Computed values

r2SCAN gives the (112) surface of SnGeO4 (I-4) a surface formation energy of 0.72 J/m2.
r2SCAN predicts that the (11$\bar{2}$2) surface of HfTa$_2$ (P6$_3$/mmc) has a surface formation energy of 2.15 J/m2.
r2SCAN predicts that the Dy1 Pt2 Si2 (103) surface (No. 129) has a surface formation energy of 1.43 J/m2.
r²SCAN+rVV10 predicts that the (001) surface of RbH$_2$I$_3$O$_9$ (P1) has a surface formation energy of 0.40 J/m2.
r²SCAN+rVV10 gives the (10$\bar{1}$1) surface of Sn$_3$Te$_2$Se (P$\bar{3}$m1) a surface formation energy of 0.36 J/m2.
r²SCAN+rVV10 predicts that the (131) surface of SrYGa$_3$O$_7$ (Cmm2) (alt. termination) (remark: may be polar) has a surface formation energy of 1.40 J/m2.
r2SCAN gives the (301) surface of Nb3B2 (P4/mbm) a surface formation energy of 3.22 J/m2.
r2SCAN gives the (001) surface of Be2PbSiP4 (I-4) (remark: may be polar) a surface formation energy of 1.02 J/m2.